Calculated properties

According to DFT-PBEsol, the tetragonal K₂PtH₄ (100) surface (P4₂/mnm) (11.1-Å-thick slab) has an electron affinity of 1.74 eV.
According to DFT-HSE06, tetragonal CaIrGa₃ (I4mm) has a computed band gap of 0.00 eV.
According to PBEsol+DMFT, rhombohedral MnSnIn₄S₈ (R3m) (remark: not the ground state) has a largest lasting moment of a d shell in the paramagnet of 1.919 μB and a largest instantaneous moment of a d shell of 2.438 μB.
At the DFT-r2SCAN level, the (100) surface of NaCuF3 (Pnma) (5.6 Å film) shows a largest spin moment on one atom of 0.771 μB.
According to DFT-HSE06, Cu at the Ga position (9-fold site) in monoclinic Sr₂Ga₂Al (C2/m) (substituted fraction x = 1/12) has a substitution energy of 0.77 eV.
According to DFT-PBEsol, Sr4Ni4Sn2SiGe5 (Cm) has a density of states within about 0.4 eV of the Fermi level of 0.483 states/eV per atom and an energy of mixing from Sr2Ni2SnSi3 and Sr2Ni2SnGe3 in the Cm structure of 6.904 meV/atom.
At the PBEsol+DMFT level, a neutral vacancy on the Al sublattice in tetragonal Ti₂Co₂Ni₂GaAl (P4̄m2) (supercell of 32 atoms) shows a largest lasting moment of a d shell in the paramagnet of 0.458 μB and a largest instantaneous moment of a d shell of 1.597 μB.
According to vdW-DF2, monoclinic Ta₃NbV (C2/m) (remark: doubtful: it includes the strain energy of another functional's geometry) has a formation energy of 0.09 eV/atom.
According to evGW@r2SCAN, NaPb2O6I (P21/c) has a computed widest gap near the Fermi level of 5.217 eV and a computed gap between filled and empty levels of 5.217 eV.
According to DFT-PBEsol, Bi at the S position (site 2 of 10) in triclinic AgZn₃InS₅ (P1) (substituted fraction x = 1/20) has a substitution energy of 3.21 eV.
According to HISS, Cu substituting for Zn in Pd5Zn2Si (Pbam) (1 in 8) has a density of states within about 0.4 eV of the Fermi level of 0.194 states/eV per atom.
At the DFT-HSE06 level, orthorhombic Nb₂Mo₅W (Immm) shows a formation energy of -0.09 eV/atom.